crystal & symmetry & case & functional & remark & result \\
\hline
tetragonal La$_2$Pd$_2$O$_5$ & P4$_2$/m, tetragonal & H$_{i}$, growth conditions most conducive to defect formation & r2SCAN with HSE06 band edges & - & formation energy with Fermi level in mid gap 1.36 eV \\
MgSi$_x$Ge$_{1-x}$P$_2$ (x = 0.5) & I$\bar{4}$2d, tetragonal & disordered solid solution & r2SCAN & - & mean nearest neighbour distances (Si–P) 2.26 Å; mean nearest neighbour distances (Ge–P) 2.33 Å \\
HfZrO4 & Pc & Al on Hf's site next to La on Zr's site, an ordered alloy & PBE0 & Al_Hf–La_Zr(0) can rearrange into a lower defect; the host may rearrange around Al_Hf–La_Zr(0); Al_Hf–La_Zr can rearrange into a lower defect & binding energy (positive if they attract) (Al_Hf(0) + La_Zr(0) → Al_Hf–La_Zr(0)) 1.45 eV \\
InV2O5 & Cmcm & (001) surface, ending in O over VO & r2SCAN & - & work function 5.3 eV \\